Calculated properties

Compound  Space group  System  Method  Remark  Result
TaAl$_3$  I4/mmm  D0_22, constant P = −2 GPa, shear in the [010] direction on the (001) plane, other stress components relaxed, stress and strain relative to the hydrostatic reference  r2SCAN  -  enthalpy per atom relative to the unsheared state at a shear strain of 1.4% 1.1 meV/atom; enthalpy per atom relative to the unsheared state at a shear strain of 3.5% 6.7 meV/atom; enthalpy per atom relative to the unsheared state at a shear strain of 7% 26.5 meV/atom; enthalpy per atom relative to the unsheared state at a shear strain of 10.5% 58.2 meV/atom; enthalpy per atom relative to the unsheared state at a shear strain of 14% 99.9 meV/atom; enthalpy per atom relative to the unsheared state at a shear strain of 17.5% 149.4 meV/atom
RuSi  Pm-3m  relaxed [100] tensile loading at a fixed hydrostatic pressure of 8 GPa, with the pressurized crystal as the stress and strain reference  r2SCAN  past the first instability in r2SCAN  ΔH at tensile strain ε = 10% 145.3 meV/atom; ΔH at tensile strain ε = 10.9% 165.7 meV/atom; ΔH at tensile strain ε = 12.5% 201.7 meV/atom; ΔH at tensile strain ε = 15% 254.6 meV/atom
NbN  Fm-3m  under a constant hydrostatic pressure of 8 GPa, in shear on (110) along [1-10], other stresses relaxed, stress and strain counted from the hydrostatic state  r2SCAN  in r2SCAN the structure is unstable, or nearly so, even before it's strained  enthalpy per atom relative to the unsheared state at a shear strain of 19.2% 266.1 meV/atom; enthalpy per atom relative to the unsheared state at a shear strain of 21% 311.4 meV/atom
Co  P63/mmc  under a constant hydrostatic pressure of 4 GPa, in shear on (0001) along [1-100], other stresses relaxed, stress and strain counted from the hydrostatic state  PBEsol  -  enthalpy per atom relative to the unsheared state at a shear strain of 14% 51.3 meV/atom
WC  P-6m2  WC-type structure, under a constant hydrostatic pressure of 4 GPa, in tension along [2-1-10], other stresses relaxed, stress and strain counted from the hydrostatic state  r2SCAN  -  ΔH at tensile strain ε = 30% 924.0 meV/atom
GaSb  F-43m  stretched along [111] with all other stress components relaxed to a constant 2 GPa hydrostatic tension, stress and strain in excess of their hydrostatic values  r2SCAN  -  ΔH at tensile strain ε = 13.8% 123.1 meV/atom; ΔH at tensile strain ε = 15% 140.2 meV/atom; ΔH at tensile strain ε = 15.6% 148.6 meV/atom; ΔH at tensile strain ε = 16.2% 157.0 meV/atom; ΔH at tensile strain ε = 17.5% 173.0 meV/atom